DFT results

trigonal PtZr3Se6Te2 (P3m1), 4.5 GPa; r2SCAN meta-GGA; density of electronic states g(E) within roughly 0.4 eV on either side of the Fermi level 0.235 states/eV per atom